Simulation summary

Within r²SCAN on HSE06 geometries, the S–Cu complex (S_O–Cu_i) in monoclinic HfO2 (space group P2_1/c) (charge +2, spin 1/2, on the O site with 3 Hf at a mean 2.08 Å, about C1 symmetry, nucleus: O with 3 Hf at 2.08 to 2.10 Å, 4.67 Å from the atom with the most spin) (remark: in a test radical the isotropic part was over 25% off the all-electron value) is found to have a ¹⁷O Fermi contact term of -7.08 MHz and a ¹⁷O dipolar hyperfine coupling T (A∥ = a_iso + 2T) of -3.25 MHz.
Within r²SCAN on HSE06 geometries, the Ge–Hf complex (GeAl–HfAl) in alpha-Al2O3 (charge +1, spin 1/2, about C3 symmetry, nucleus: O with 2 Al at 1.83 Å and 1 Hf at 2.06 Å, 2.34 Å from the atom with the most spin, mean of 3 alike) (remark: this charge is never the stable one; in a test radical the isotropic part was over 25% off the all-electron value) is found to have a ¹⁷O Fermi contact term of -81.4 MHz and a ¹⁷O dipolar hyperfine coupling T (A∥ = a_iso + 2T) of -18.5 MHz.
Within r²SCAN on HSE06 geometries, Ag on Hf's site in HfZrO4 (space group Pc) (polar orthorhombic phase, Hf and Zr in alternate (001) planes, charge -2, spin 1/2, about C1 symmetry, nucleus: O with 2 Zr at 2.12 to 2.19 Å, 1 Hf at 2.19 Å and 1 Ag at 2.21 Å, 2.21 Å from the atom with the most spin) (remark: in a test radical the isotropic part was over 25% off the all-electron value) is found to have a ¹⁷O Fermi contact term of -46.3 MHz and a ¹⁷O dipolar hyperfine coupling T (A∥ = a_iso + 2T) of -16.0 MHz.
A substitutional Zn impurity at the Ti site (ZnTi) in anatase TiO2 (charge -1, spin 1/2, about C2v symmetry, nucleus: O with 2 Ti at 2.07 Å and 1 Zn at 2.21 Å, with the most spin) was studied in DFT-HSE06 (remark: this charge is never the stable one), where its ¹⁷O Fermi contact term equals -49.8 MHz, its ¹⁷O dipolar hyperfine coupling T (A∥ = a_iso + 2T) equals -131 MHz, its electric quadrupole interaction constant eQV_zz/h of O-17 equals -14.5 MHz, its nuclear quadrupole coupling asymmetry η equals 0.25, its Voronoi spin population of the atom equals 0.900 electrons and its s-projected spin magnetization within the atom's PAW sphere equals 0.013 electrons.
Within PBEsol on HSE06 geometries, the Fe–Mg complex (FeGa–MgGa) in beta-Ga2O3 (charge -1, spin 5/2, on the Ga site with 6 O at a mean 2.00 Å and the Ga site with 6 O at a mean 2.00 Å, about C1 symmetry, nucleus: O with 2 Ga at 1.84 to 1.97 Å, 1 Fe at 2.07 Å and 1 Mg at 2.14 Å, 2.07 Å from the atom with the most spin) is found to have a ¹⁷O Fermi contact term of -11.5 MHz, a ¹⁷O dipolar hyperfine coupling T (A∥ = a_iso + 2T) of -2.58 MHz and a Voronoi spin population of the atom of 0.107 electrons.
The Si–Zr complex (SiLa–ZrLa) in hexagonal La2O3 (charge +1, spin 1/2, about Cs symmetry, nucleus: O with 1 Zr at 2.04 Å and 3 La at 2.42 to 2.47 Å, 2.04 Å from the atom with the most spin, mean of 2 alike) was studied in PBEsol on HSE06 geometries (remark: this charge is never the stable one), where its ¹⁷O Fermi contact term equals -1.75 MHz, its ¹⁷O dipolar hyperfine coupling T (A∥ = a_iso + 2T) equals -4.05 MHz, its electric quadrupole interaction constant eQV_zz/h of O-17 equals -0.54 MHz and its Voronoi spin population of the atom equals 0.059 electrons.
A substitutional In impurity at the Zr site (InZr) in monoclinic ZrO2 (space group P2_1/c) (charge +1, spin 1, about C1 symmetry, nucleus: O with 1 In at 2.08 Å and 2 Zr at 2.08 to 2.12 Å, 2.78 Å from the atom with the most spin) was studied in PBEsol on HSE06 geometries (remark: a lower, rearranged state exists), where its ¹⁷O Fermi contact term equals -3.43 MHz, its ¹⁷O dipolar hyperfine coupling T (A∥ = a_iso + 2T) equals 4.40 MHz, its electric quadrupole interaction constant eQV_zz/h of O-17 equals -1.84 MHz and its Voronoi spin population of the atom equals 0.110 electrons.
Within PBEsol on HSE06 geometries, a substitutional Co impurity at the Ti site (CoTi) in tetragonal SrTiO3 (space group I4/mcm) (charge +1, spin 1, about C1 symmetry, nucleus: O with 1 Co at 1.86 Å, 1 Ti at 2.11 Å and 3 Sr at 2.65 to 2.75 Å, 1.86 Å from the atom with the most spin) (remark: a lower, rearranged state exists; some of the distortion may be the host's own) is found to have a ¹⁷O Fermi contact term of -1.80 MHz, a ¹⁷O dipolar hyperfine coupling T (A∥ = a_iso + 2T) of 3.23 MHz, an electric quadrupole interaction constant eQV_zz/h of O-17 of -8.59 MHz and a Voronoi spin population of the atom of -0.014 electrons.